{"compound": "Cs2In3", "space_group": "I4/mmm, tetragonal", "method": "r²SCAN + SOC", "remark": "The undoped crystal's own electrons and holes change the coefficient by 10 μV/K or more up to 10²⁰ per cm³ at 300 K, up to 10²⁰ at 600 K and up to 10²⁰ at 900 K, and the second set's often at heavier doping and lower temperature too. Those values, of which some even have their sign reversed, hang on the gap, and on giving electrons and holes the same relaxation time. r2SCAN can close a real gap. HSE06 gives these bands a gap of 0.16 eV", "undoped Seebeck coefficient with scattering by density of states (300 K) [μV/K]": -101, "undoped Seebeck coefficient with scattering by density of states (600 K) [μV/K]": -78, "undoped Seebeck coefficient with scattering by density of states (900 K) [μV/K]": -65}
{"compound": "HgP2", "space_group": "R3m", "method": "HSE06 + SOC", "undoped Seebeck coefficient with scattering by density of states (600 K) [μV/K]": -515, "undoped Seebeck coefficient with scattering by density of states (900 K) [μV/K]": -338}
{"compound": "Cd2TeS", "space_group": "I-42d, tetragonal", "method": "r²SCAN + SOC", "undoped Seebeck coefficient with scattering by density of states (600 K) [μV/K]": -932, "undoped Seebeck coefficient with scattering by density of states (900 K) [μV/K]": -618}
{"compound": "YSb3S6", "space_group": "P21/m, monoclinic", "method": "HSE06 + SOC", "undoped Seebeck coefficient with scattering by density of states (900 K) [μV/K]": -546}
{"compound": "In2S3", "space_group": "I41/amd, tetragonal", "method": "r²SCAN + SOC", "undoped Seebeck coefficient with scattering by density of states (900 K) [μV/K]": -735}
{"compound": "Ga4Sb3As", "space_group": "I-42m, tetragonal", "method": "r²SCAN + SOC", "remark": "The undoped crystal's own electrons and holes change the coefficient by 10 μV/K or more up to 10¹⁸ per cm³ at 600 K and up to 10¹⁹ at 900 K, and the second set's often at heavier doping and lower temperature too. Those values, of which some even have their sign reversed, hang on the gap, and on giving electrons and holes the same relaxation time. r2SCAN usually makes a gap too narrow. HSE06 gives these bands a gap of 0.73 eV", "undoped Seebeck coefficient with scattering by density of states (300 K) [μV/K]": -534, "undoped Seebeck coefficient with scattering by density of states (600 K) [μV/K]": -265, "undoped Seebeck coefficient with scattering by density of states (900 K) [μV/K]": -182}
{"compound": "MgIn2Se2S2", "space_group": "R-3m, rhombohedral", "method": "r²SCAN + SOC", "undoped Seebeck coefficient with scattering by density of states (900 K) [μV/K]": -846}
{"compound": "MgPt3O6", "space_group": "Cmmm, orthorhombic", "method": "r²SCAN + SOC", "remark": "The undoped crystal's own electrons and holes change the coefficient by 10 μV/K or more up to 10¹⁹ per cm³ at 600 K and up to 10²⁰ at 900 K, and the second set's often at heavier doping and lower temperature too. Those values hang on the gap, and on giving electrons and holes the same relaxation time. r2SCAN usually makes a gap too narrow. HSE06 gives these bands a gap of 1.21 eV", "undoped Seebeck coefficient with scattering by density of states (300 K) [μV/K]": 793, "undoped Seebeck coefficient with scattering by density of states (600 K) [μV/K]": 503, "undoped Seebeck coefficient with scattering by density of states (900 K) [μV/K]": 378}
{"compound": "K2Pt", "space_group": "Fm-3m, cubic", "method": "r²SCAN + SOC", "remark": "The undoped crystal's own electrons and holes change the coefficient by 10 μV/K or more up to 10¹⁸ per cm³ at 600 K and up to 10²⁰ at 900 K, and the second set's often at heavier doping and lower temperature too. Those values, of which some even have their sign reversed, hang on the gap, and on giving electrons and holes the same relaxation time. HSE06 gives these bands a gap of 1.79 eV; The holes are so heavy that they may hop rather than move in bands, which the calculation assumes", "undoped Seebeck coefficient with scattering by density of states (900 K) [μV/K]": -599}
{"compound": "MgGaAlTe3Se", "space_group": "P1, triclinic", "method": "r²SCAN + SOC", "undoped Seebeck coefficient with scattering by density of states (900 K) [μV/K]": -891}
{"compound": "AgCuIn2Te4", "space_group": "I-42m, tetragonal", "method": "HSE06 + SOC", "undoped Seebeck coefficient with scattering by density of states (300 K) [μV/K]": -865, "undoped Seebeck coefficient with scattering by density of states (600 K) [μV/K]": -430, "undoped Seebeck coefficient with scattering by density of states (900 K) [μV/K]": -287}
{"compound": "KMgBi", "space_group": "P4/nmm, tetragonal", "method": "r²SCAN + SOC", "remark": "The undoped crystal's own electrons and holes change the coefficient by 10 μV/K or more up to 10¹⁸ per cm³ at 600 K and up to 10¹⁹ at 900 K, and the second set's often at heavier doping and lower temperature too. Those values, of which some even have their sign reversed, hang on the gap, and on giving electrons and holes the same relaxation time. r2SCAN usually makes a gap too narrow. HSE06 gives these bands a gap of 0.46 eV", "undoped Seebeck coefficient with scattering by density of states (300 K) [μV/K]": -787, "undoped Seebeck coefficient with scattering by density of states (600 K) [μV/K]": -394, "undoped Seebeck coefficient with scattering by density of states (900 K) [μV/K]": -264}
{"compound": "Ge2As2Se5", "space_group": "P-3m1, trigonal", "method": "r²SCAN + SOC", "remark": "The undoped crystal's own electrons and holes change the coefficient by 10 μV/K or more up to 10¹⁹ per cm³ at 600 K and up to 10¹⁹ at 900 K, and the second set's often at heavier doping and lower temperature too. Those values hang on the gap, and on giving electrons and holes the same relaxation time. r2SCAN usually makes a gap too narrow. HSE06 gives these bands a gap of 0.70 eV", "undoped Seebeck coefficient with scattering by density of states (300 K) [μV/K]": -357, "undoped Seebeck coefficient with scattering by density of states (600 K) [μV/K]": -204, "undoped Seebeck coefficient with scattering by density of states (900 K) [μV/K]": -159}
{"compound": "NbSb2", "space_group": "C2/m, monoclinic", "method": "r²SCAN + SOC", "remark": "The undoped crystal's own electrons and holes change the coefficient by 10 μV/K or more up to 10²⁰ per cm³ at 300 K, up to 10²¹ at 600 K and up to 10²¹ at 900 K, and the second set's often at heavier doping and lower temperature too. Those values, of which some even have their sign reversed, hang on the overlap, and on giving electrons and holes the same relaxation time. HSE06 gives these bands no gap", "undoped Seebeck coefficient with scattering by density of states (300 K) [μV/K]": -32, "undoped Seebeck coefficient with scattering by density of states (600 K) [μV/K]": -37, "undoped Seebeck coefficient with scattering by density of states (900 K) [μV/K]": -30}
{"compound": "Ru2VGa", "space_group": "Fm-3m", "method": "r²SCAN + SOC", "remark": "The undoped crystal's own electrons and holes change the coefficient by 10 μV/K or more up to 10²¹ per cm³ at 300 K, up to 10²¹ at 600 K and up to 10²¹ at 900 K, and the second set's often at heavier doping and lower temperature too. Those values hang on the overlap, and on giving electrons and holes the same relaxation time. HSE06 gives these bands no gap", "undoped Seebeck coefficient with scattering by density of states (300 K) [μV/K]": 11, "undoped Seebeck coefficient with scattering by density of states (600 K) [μV/K]": 22, "undoped Seebeck coefficient with scattering by density of states (900 K) [μV/K]": 32}
{"compound": "α-Hg2MoO4", "space_group": "C2/c, monoclinic", "method": "r²SCAN + SOC", "undoped Seebeck coefficient with scattering by density of states (900 K) [μV/K]": 131}
{"compound": "In2Te2S", "space_group": "Imm2, orthorhombic", "method": "HSE06 + SOC", "undoped Seebeck coefficient with scattering by density of states (900 K) [μV/K]": -872}
{"compound": "ZnInAlTe3Se", "space_group": "P1, triclinic", "method": "HSE06 + SOC", "undoped Seebeck coefficient with scattering by density of states (900 K) [μV/K]": -100}
{"compound": "Pb3O4", "space_group": "Pbam, orthorhombic", "method": "HSE06 + SOC", "undoped Seebeck coefficient with scattering by density of states (900 K) [μV/K]": 364}
{"compound": "KTlO2", "space_group": "R-3m, rhombohedral", "method": "r²SCAN + SOC", "remark": "The undoped crystal's own electrons and holes change the coefficient by 10 μV/K or more up to 10¹⁸ per cm³ at 900 K, and the second set's often at heavier doping and lower temperature too. Those values hang on the gap, and on giving electrons and holes the same relaxation time. r2SCAN usually makes a gap too narrow. HSE06 gives these bands a gap of 2.04 eV", "undoped Seebeck coefficient with scattering by density of states (900 K) [μV/K]": -658}
{"compound": "Hf2ZrPt4Sb4", "space_group": "I-42m", "method": "HSE06 + SOC", "undoped Seebeck coefficient with scattering by density of states (900 K) [μV/K]": -64}
{"compound": "In2GeTe4", "space_group": "I-4, tetragonal", "method": "HSE06 + SOC", "undoped Seebeck coefficient with scattering by density of states (600 K) [μV/K]": -234, "undoped Seebeck coefficient with scattering by density of states (900 K) [μV/K]": -99}
{"compound": "BaPd", "space_group": "Cmcm, orthorhombic", "method": "r²SCAN + SOC", "remark": "The undoped crystal's own electrons and holes change the coefficient by 10 μV/K or more up to 10²⁰ per cm³ at 300 K, up to 10²¹ at 600 K and up to 10²¹ at 900 K, and the second set's often at heavier doping and lower temperature too. Those values hang on the overlap, and on giving electrons and holes the same relaxation time", "undoped Seebeck coefficient with scattering by density of states (300 K) [μV/K]": -6, "undoped Seebeck coefficient with scattering by density of states (600 K) [μV/K]": -16, "undoped Seebeck coefficient with scattering by density of states (900 K) [μV/K]": -23}
{"compound": "Pd3PtS4", "space_group": "P42/m, tetragonal", "method": "HSE06 + SOC", "undoped Seebeck coefficient with scattering by density of states (600 K) [μV/K]": -587, "undoped Seebeck coefficient with scattering by density of states (900 K) [μV/K]": -386}